Simulation summary

At the r2SCAN+rVV10 level, ordered GaSb0.25As0.75 (P-43m) shows a calculated band gap of 0.46 eV. In the lab, GaSb0.25As0.75 (alloy, F-43m) shows a band gap of 1.08 eV (film, 300 K, photoemission).
At the r2SCAN level, MnSiP5 (C2/m) shows a volume of 15.1 Å³/atom.
At the r2SCAN level, Cs4BaSr3Sb3AsO12 (P3) shows a net magnetic moment of 0.00 μB/atom.
According to r2SCAN with the coupling to phonons, Al2Ti5N8H2 (P-3m1) (spin-orbit: if heavy) has a Sommerfeld coefficient γ in r2SCAN, with any correction for spin-orbit coupling of 22.38 mJ/(mol K²).
According to r2SCAN, TiW3P4 (P-6m2) has a net magnetic moment of 0.00 μB/atom.
At the HSE06 level, YSbO3 (Pnma) shows a calculated least direct gap of 3.84 eV and a calculated band gap with spin-orbit coupling of 3.43 eV.
According to r2SCAN, TaNbN3 (R-3) has a shear modulus of 94 GPa and a Young's modulus of 256 GPa.
At the r2SCANh level, Cs7Li4TlTa4O16 (P1) shows a calculated band gap of 4.84 eV.
At the Boltzmann equation in PET-OMat, on a structure that the potential relaxed and DFT didn't level, Mn3H2F8 (C2/m) (temperature: 300) shows a mean width of the phonons, as a share of their frequency, at 300 K by the Boltzmann equation in a learned potential of 7.07 %, a share of the lattice thermal conductivity that is tunnelling between modes at 300 K by the Boltzmann equation in a learned potential of 23.47 %, a share of the heat-carrying phonons' scattering that is by four-phonon collisions at 300 K by the Boltzmann equation in a learned potential of 28.1 % and a free path beyond which half of the heat is carried at 300 K by the Boltzmann equation in a learned potential of 6.1 nm.
At the HSE06 with spin-orbit coupling where it matters, over all directions level, Li2ZnTe2 (Fdd2) (carriers: both) shows a mean electron effective mass of 0.46 m_e.
At the r2SCAN+rVV10 level, a (51-4)-oriented bismuth disulfide surface (C2/m) shows a surface energy of 0.44 J/m2.
According to r2SCAN, K3HTe (Pm-3m) has a volume of 30.4 Å³/atom.
According to r2SCAN, Hg2CdZnSe4 (P-42m) has a formation energy of -0.52 eV/atom.
At the r2SCAN+U level, a (100)-oriented orthoferrite SmFeO3 surface shows a surface energy of 1.34 J/m2.
According to HSEsol, LaAlN2 (P3121) has a volume of 14.2 Å³/atom.
At the r2SCAN level, a (011)-oriented MnNiSn surface (Cmcm) shows a work function of 4.30 eV.